DFT results

Crystal	Symmetry	Theory	Result
Y3Co2Si4	C2/m	DFT (r2SCAN)	slope of ln(magnetic moment) vs. ln(volume) 4.60; bulk modulus of elasticity 106 GPa
La3YbO4Se3	Amm2	r2SCAN shifted to the HSE06 gap	index of refraction along a at a wavelength of 589 nm 2.15; index of refraction along b at a wavelength of 589 nm 2.00; RI at 589 nm (along c) 1.80
ZrTiNb	C2/m	DFT (r2SCAN)	R at λ = 450 nm 55 %; R at λ = 550 nm 58 %; R at λ = 633 nm 60 %; R at λ = 650 nm 61 %
Ti3VCo2	P4/mmm	DFT (r2SCAN)	plasma energy ħω_p 3.52 eV; Fermi-surface rms average of vF 2.74 ×10⁵ m/s; figure of merit ρ0λ 12.2 ×10⁻¹⁶ Ω m²; lowest Drude plasma frequency 3.29 eV; ħω_p (max) 3.63 eV; ρλ product along the best axis 11.7 ×10⁻¹⁶ Ω m²